formula, space group, system, theory, remark, "interatomic distance d_Si–C from the defect Si, averaged over 3 adjacent C atoms [Å]", net spin magnetic moment [μB]
4H-silicon carbide, "P6₃mc, #186", "complex of a Mg-on-Si substitution and Si on the C site (Mg_Si–Si_C), 4H structure, net charge +4, Cs-symmetric geometry", r²SCAN, further local modes may be missing, 1.844, 0